We ran HSE06 on a neutral vacant yttrium site (next to 2 Sn and 4 Te) in Y5SnTe4 (I4/m) (supercell size: 30 atoms) and found that its average DOS within approximately ±0.4 eV of the Fermi level is 0.341 states/eV per atom.

We ran LDA (VWN) on YIn3N4 (Pm-3m) (remark: doubtful: the average over energy may be far from the value at the Fermi level itself, and can even change the other way) and found that its average DOS within approximately ±0.4 eV of the Fermi level is 0.256 states/eV per atom.

We ran rVV10 on a silicon-for-bismuth substitution (site 2 of 3) in Bi3InSe6 (Cm) (sublattice concentration 1/9) and found that its calculated HOMO-LUMO energy gap ΔE_HL is 0.000 eV.

When a (101)-oriented Au5Cu4Ge surface (P4/mmm) (12.2 Å thick) is calculated with vdW-DF, the average DOS within approximately ±0.2 eV of the Fermi level is 0.266 states/eV per atom.

We ran LDA on In4GaAs4Sb (Cm) (remark: doubtful: it includes the strain energy of another functional's geometry) and found that its formation energy is -0.20 eV per atom.

We ran HSE06+D3(BJ) on an arsenic-for-sulfur substitution (site 3 of 3) in Hf2PtS6 (P-3m1) (sublattice concentration 1/24) (remark: doubtful) and found that its calculated maximum bandgap in the neighbourhood of the Fermi energy is 0.802 eV.

When an indium-for-magnesium substitution in CaMg2Ir (Cmcm) (sublattice concentration 1/16) is calculated with r2SCAN, the average DOS within approximately ±0.4 eV of the Fermi level is 0.426 states/eV per atom.

When Bi3Te4 (C2/m) is calculated with r2SCAN+rVV10, the average DOS within approximately ±0.4 eV of the Fermi level is 0.424 states/eV per atom.

We ran HSE06 on SnZn2HgS4 (P-42m) and found that its formation energy is -0.50 eV per atom.

When a calcium-for-yttrium substitution (15-fold site) in Mn5Si3-type Y5Si3 (Ca doping level: 5%) is calculated with r2SCAN, the unit cell dimension a is 8.451 Å, the c-axis lattice parameter is 6.438 Å, the mean distance between the dopant and its 15 nearest neighbours is 3.535 Å and the atomic volume change ΔΩ/Ω_0 is 0.482 %.

We ran MS1 on FrK2H3 (P-3m1) and found that its average volume per atom is 26.9 Å3/atom.

We ran r2SCAN+D3(BJ) on RbVN2 (Fd-3m) (remark: doubtful) and found that its static relative permittivity is 50.1.

When Zr2Ni3 (Cmce) is calculated with r2SCAN+rVV10, the average DOS within approximately ±0.4 eV of the Fermi level is 0.942 states/eV per atom.

We ran r2SCAN+D3(BJ)-ATM on a (110)-oriented V2Pd3 surface (I4/mmm) (7.6 Å thick) (remark: doubtful: the run may have ended in a false, metastable or unconverged electronic or spin state) and found that its average DOS within approximately ±0.2 eV of the Fermi level is 0.856 states/eV per atom, its electron spin polarization in an energy window around E_F is 38.44 % and its maximum spin magnetic moment on a single atom is 2.293 μB.

We ran PET-OMat-S (machine-learned potential) on Sc4Ir2Rh (R-3m) and found that its bulk modulus B_0 is 124 GPa.

When the (100) surface of Ru2Ni3Al5 (Cmmm) (6.1 Å film) is calculated with HISS, the calculated E_gap is 0.00 eV.

When a mercury-for-aluminum substitution in ZrAgAl (P63/mmc) (sublattice concentration 1/12) is calculated with LDA (remark: doubtful: it includes the strain energy of another functional's geometry), the energy of substitution is 0.23 eV.

We ran PBEsol on a (100)-oriented Sr5N2Se2 surface (C2/m) (11.5 Å thick) and found that its E_vac − E_VBM is 3.30 eV.

When an arsenic-for-germanium substitution (site 2 of 8) in ordered Sn0.25Si0.25Ge0.5 (P3m1) (sublattice concentration 1/24) is calculated with TPSS (remark: doubtful: it includes the strain energy of another functional's geometry), the energy of substitution is 0.22 eV.

We ran PBEsol on Y5Cd (P4/mmm) and found that its average volume per atom is 29.1 Å3/atom.

We ran r2SCAN on an iridium-for-zirconium substitution in zircon-type ZrSiO4 (sublattice concentration 1/6) and found that its calculated HOMO-LUMO energy gap ΔE_HL is 0.924 eV.

We ran optB88-vdW on the (010) surface of TiMoAl2 (Imm2) (10.5 Å film) (remark: doubtful: it includes the strain energy of another functional's geometry) and found that its E_surf is 1.89 J/m2.

When a neutral vacant antimony site (site 2 of 5) in In5GaPSb5 (Cm) (36-atom simulation cell, with respect to the elemental phases) is calculated with r2SCAN+D3(BJ) (remark: doubtful), the E_f is 2.29 eV.

We ran mBJ on S substituting for Se in wurtzite MgSe (P63mc) (6.25% S) and found that its calculated maximum bandgap in the neighbourhood of the Fermi energy is 4.068 eV and its calculated HOMO-LUMO energy gap ΔE_HL is 4.068 eV. As measured, undoped MgSe (zinc blende, F-43m) has a band gap of 4.05 eV (300 K).